| formula | space group | case | theory | result |
|---|---|---|---|---|
| clausthalite (lead monoselenide) | - | -1.5% biaxial (111) strain at constant perpendicular cell length | GGA-PBEsol | mean nearest-neighbor separation 3.017 Å; minimum distance from Pb to its nearest neighbors 3.017 Å; maximum first-shell bond length around lead 3.017 Å |
| cubic CsAu (caesium auride) | #221 | +1% biaxial (001) strain at constant perpendicular cell length | GGA-PBEsol | mean nearest-neighbor separation 3.616 Å; minimum distance from Cs to its nearest neighbors 3.616 Å; maximum first-shell bond length around cesium 3.616 Å |
| rock-salt BaSe | Fm-3m | -3% uniaxial strain along [111], other dimensions held | GGA-PBEsol | mean nearest-neighbor separation 3.250 Å; minimum distance from Ba to its nearest neighbors 3.250 Å; maximum first-shell bond length around barium 3.250 Å |
| trigonal Ga2InN3 | #156 | at the lattice parameters of InAl2N3 | GGA-PBEsol | mean nearest-neighbor separation 1.937 Å; average of the 4 shortest interatomic distances from the Ga site 1.945 Å |
| HfSiC2 | P3m1 | +1.6% biaxial strain in the (0001) plane, other dimensions held | GGA-PBEsol | mean nearest-neighbor separation 1.962 Å; minimum distance from C to its nearest neighbors 1.858 Å; maximum first-shell bond length around carbon 2.249 Å |
| rhombohedral ordered Mg0.5Zn0.5O | #166 | +4.5% biaxial (0001) strain at constant perpendicular cell length | GGA-PBEsol | mean nearest-neighbor separation 2.178 Å; minimum distance from O to its nearest neighbors 2.172 Å; maximum first-shell bond length around oxygen 2.198 Å |
| tetragonal InKSe2 | #140 | at the lattice parameters of TlInSe2 | GGA-PBEsol | mean nearest-neighbor separation 2.812 Å; average of the 10 shortest interatomic distances from the K site 3.404 Å |